Simulation summary

Within ωB97M-V without VV10//ωB97X-D3(BJ), gaseous SbH2(NH2) (name: amidodihydridoantimony) (remark: not checked against measurements) is found to have an isotropic static electronic polarizability of 8.01 Å³.
Within ωB97M-V without VV10//ωB97X-D3(BJ), gaseous RuH (name: ruthenium monohydride) (remark: not checked against measurements) is found to have an isotropic static electronic polarizability of 7.02 Å³.